Calculated properties

According to r2SCAN+rVV10 shifted to the HSE06 gap, Tl$_3$VSe$_4$ (I$\bar{4}$3m) has a refractive index in the long-wavelength limit of 2.96, an optical permittivity ε$_{opt}$ of 8.76, an optical constant n at 589 nm of 3.52, a photon energy at which the direct absorption coefficient reaches 1 μm⁻¹ of 2.30 eV, a calculated energy difference ΔE (absorption onset minus band gap) of 0.00 eV and a photon energy at which the direct absorption coefficient reaches 10 μm⁻¹ of 2.65 eV.